Simulation summary

Formula; Symmetry; Method; Formation energy [eV per atom]
Cu4AlSi; Amm2; DFT-r2SCAN; -0.12
BaCu3O4; No. 65; r2SCAN+U; -1.35
B2CN; No. 38; DFT-r2SCAN; -0.32
Rb2CuPd2S4; No. 69; r2SCAN+rVV10; -0.78
K2BaMo2O8; No. 166; r2SCAN+rVV10; -2.54
Bi3O3S; No. 148; DFT-r2SCAN; -0.93
Ga3Ir4As3S6; No. 146; DFT-r2SCAN; -0.53
K6Ca4Mn10Sn3Sb7; No. 99; DFT-PBEsol; -0.20
Mo2SiS6; P-3m1; optB86b-vdW; -0.84
Li2FeRhO4; No. 10; r2SCAN+U; -1.72
Te9S; No. 152; DFT-r2SCAN; 0.01
CuAu-ordered copper aluminium diselenide; No. 115; DFT-r2SCAN; -0.74
Mg6TaO8; No. 67; DFT-r2SCAN; -2.91
HfSnO3; No. 148; DFT-r2SCAN; -2.72
ZrBeBC; P-3m1; DFT-r2SCAN; -0.67
ordered Ga0.25Al0.75As; No. 186; r2SCAN+rVV10; -0.56
MoTeCl3O2F3; Cm; r2SCAN+rVV10; -1.77
Cu2ZnSiTeS3; No. 8; DFT-r2SCAN; -0.52
ScHS; No. 187; DFT-r2SCAN; -1.57
Ti2TaVC4; P63/mmc; DFT-r2SCAN; -0.82
Li4W3O8; No. 160; DFT-PBEsol; -2.11
Hf3Te2; No. 139; rev-vdW-DF2; -0.60
La5Bi3O8Se4; No. 38; DFT-HSE06; -2.39
Ga3SiAsTeSe2; No. 156; vdW-DF3-opt2; -0.34